First-principles data

According to r²SCAN, the Ti-terminated C49 TiSi2(010) / 7 atomic planes of Ta-terminated rock-salt TaN(111) / Ti-terminated C49 TiSi2(010) junction (listed from the bottom up, matched at 8:12:8 surface cells, strained by up to 2.9%, each crystal's close-packed rows turned from the last one's by 11° then 11°) (remark: an idealized interface) has an out-of-plane separation Δz between the adjoining surfaces of TaN and the lower TiSi2 of 2.25 angstrom, a minimum Si-N distance at the interface between the lower TiSi2 and the TaN of 3.31 angstrom, a minimum Si-Ta distance at the interface between the lower TiSi2 and the TaN of 2.61 angstrom, a minimum Ti-N distance at the interface between the lower TiSi2 and the TaN of 3.69 angstrom and a minimum Ti-Ta distance at the interface between the lower TiSi2 and the TaN of 2.67 angstrom.